Simulation summary

According to HSE, CdMnSnCl6 (space group P-31c) has a maximum absolute local magnetic moment on Mn (atomic-sphere integration) of 4.50 μB.
At the HSE level, Rb4(O2)2Cl (space group P2/m) shows a maximum absolute local magnetic moment on O (atomic-sphere integration) of 0.32 μB.
At the HSE level, CaBi2IrO8 (space group Cmmm) shows a maximum absolute local magnetic moment on Ir (atomic-sphere integration) of 0.91 μB and a maximum absolute local magnetic moment on O (atomic-sphere integration) of 0.19 μB.
According to HSE, CuMg6ZnO8 (space group P4/mmm) has a maximum absolute local magnetic moment on Cu (atomic-sphere integration) of 0.77 μB.
At the HSE level, ZnInMoO4 (space group Imma) shows a maximum absolute local magnetic moment on Mo (atomic-sphere integration) of 1.70 μB.
According to HSE, Mn2GeI6 (space group P-31m) has a maximum absolute local magnetic moment on Mn (atomic-sphere integration) of 4.63 μB.
At the HSE level, CoIrF6 (space group R-3) shows a maximum absolute local magnetic moment on Co (atomic-sphere integration) of 2.64 μB and a maximum absolute local magnetic moment on Ir (atomic-sphere integration) of 0.54 μB.
At the HSE level, β-NaFeO2 shows a maximum absolute local magnetic moment on Fe (atomic-sphere integration) of 3.75 μB. Experiment gives it an ordered moment of 4.2 μB (β, for Fe, 290 K).
According to HSE, Ca15NiIr4O24 (space group P2) has a maximum absolute local magnetic moment on Ni (atomic-sphere integration) of 1.69 μB and a maximum absolute local magnetic moment on Ir (atomic-sphere integration) of 0.50 μB.
At the HSE level, PbCu2(TeO3)2Cl2 (space group P21) shows a maximum absolute local magnetic moment on Cu (atomic-sphere integration) of 0.73 μB.
At the HSE level, NiMn2O6 (space group C2/m) shows a maximum absolute local magnetic moment on Mn (atomic-sphere integration) of 2.67 μB.
According to HSE, SrGaOsO6 (space group P312) has a maximum absolute local magnetic moment on Os (atomic-sphere integration) of 0.42 μB.